We ran HSE on the Po_{S} defect in a sheet of ordered ReS0.5Se0.5Te (1/6 substitution) (remark: doubtful: the cell isn't fully relaxed) and found that its substitutional energy is 1.3 eV. When In<sub>Zn</sub> in La<sub>5</sub>Zn<sub>2</sub>Sn (space group I4/mcm, no. 140) (substitution level 1/8) is calculated with WC (remark: doubtful: it includes the strain energy of another functional's geometry), the substitutional energy is -0.5 eV.